DFT results

r2SCAN meta-GGA gives tetragonal Ti2MoGa in P4/mmm a Ti 3d orbital occupancy per atom of 2.8, a titanium 3d band centre (filled states only, Fermi level at zero) of -1.55 eV, a Mo 4d orbital occupancy per atom of 5.4, a molybdenum 4d band centre (filled states only, Fermi level at zero) of -1.78 eV, a Ga 4s orbital occupancy per atom of 1.2 and a gallium 4s band centre (filled states only, Fermi level at zero) of -6.72 eV.
r2SCAN meta-GGA gives LiGd2OsO6 in P21/c a magnetic moment of 0.00 μB/atom.